Simulation summary

Task: estimate the DFT-r2SCAN result for Ag1 Sn1 Zr6 (P-6m2).
Answer: phonon-limited resistivity at 300 K 149.3 μΩ cm

Task: estimate the DFT-r2SCAN result for Mo2RuNi (P4/mmm).
Answer: phonon-limited resistivity at 300 K 13.2 μΩ cm

Task: estimate the DFT-r2SCAN result for In1 Mg1 Sc1 Y1 (F-43m).
Answer: phonon-limited resistivity at 300 K 31.0 μΩ cm

Q: What does DFT-PBEsol give for Al1 Co1 La1 (C2/m)?
A: The phonon-limited resistivity at 300 K is 54.5 μΩ cm.

Task: estimate the DFT-r2SCAN result for Ag2 Ca1 Ge1 Si1 (I4mm).
Answer: phonon-limited resistivity at 300 K 10.2 μΩ cm

Q: What does DFT-PBEsol give for Si6 Ta1 Ti1 W1 (Fmm2)?
A: The phonon-limited resistivity at 300 K is 21.7 μΩ cm.

Task: estimate the DFT-PBEsol result for Au1 Pt1 Rh1 Sc1 (Pmmm).
Answer: phonon-limited resistivity at 300 K 22.3 μΩ cm

Q: What does DFT-PBEsol give for Mo3 Nb4 Ti1 (P4/mmm)?
A: The phonon-limited resistivity at 300 K is 23.8 μΩ cm.

Task: estimate the DFT-r2SCAN result for Mo5 Ta3 (Amm2).
Answer: phonon-limited resistivity at 300 K 6.0 μΩ cm

Task: estimate the DFT-PBEsol result for Ga1 Hf2 N1 (P6_3/mmc).
Answer: phonon-limited resistivity at 300 K 21.0 μΩ cm

Q: What does DFT-PBEsol give for V1 W1 (Fd-3m)?
A: The phonon-limited resistivity at 300 K is 7.5 μΩ cm.

Q: What does DFT-PBEsol give for C3 Ta1 Zr2 (Immm)?
A: The phonon-limited resistivity at 300 K is 16.8 μΩ cm.

Q: What does DFT-r2SCAN give for Mo7 Nb1 (Cmmm)?
A: The phonon-limited resistivity at 300 K is 5.1 μΩ cm.

Q: What does DFT-PBEsol give for Ta3Ru (P4/mmm)?
A: The phonon-limited resistivity at 300 K is 7.9 μΩ cm.

Q: What does DFT-PBEsol give for Ta1 Ti1 W2 (Pmmm)?
A: The phonon-limited resistivity at 300 K is 14.6 μΩ cm.

Q: What does DFT-r2SCAN give for Au1 La1 Si2 (R-3m) (with the lattice vectors of LaRhSi2)?
A: The phonon-limited resistivity at 300 K is 32.0 μΩ cm.

Task: estimate the DFT-r2SCAN result for Al8 Co1 Nb2 (P4/mmm).
Answer: phonon-limited resistivity at 300 K 33.3 μΩ cm

Task: estimate the DFT-r2SCAN result for Ga1 Sr5 (P4/mmm) (with the lattice vectors of Ca5Ga) (remark: doubtful).
Answer: phonon-limited resistivity at 300 K 111.1 μΩ cm

Q: What does DFT-PBEsol give for Ge2 La1 Zn2 (C2/m)?
A: The phonon-limited resistivity at 300 K is 28.6 μΩ cm.

Q: What does DFT-PBEsol give for B1 Co2 Si1 Y1 (I4mm) (with the lattice vectors of ScCo2BSi)?
A: The phonon-limited resistivity at 300 K is 8.4 μΩ cm.

Task: estimate the DFT-PBEsol result for Ag1 Au1 Zr2 (P4mm).
Answer: phonon-limited resistivity at 300 K 14.9 μΩ cm

Q: What does DFT-PBEsol give for ScTiMo4 (F-43m) (on the lattice of ScHfMo4)?
A: The phonon-limited resistivity at 300 K is 19.3 μΩ cm.

Task: estimate the DFT-r2SCAN result for WMoPt2 (Cmmm) (remark: doubtful).
Answer: phonon-limited resistivity at 300 K 24.9 μΩ cm

Q: What does DFT-r2SCAN give for Cu4 Li1 Nb1 (F-43m) (with the lattice vectors of NbPdCu4)?
A: The phonon-limited resistivity at 300 K is 56.0 μΩ cm.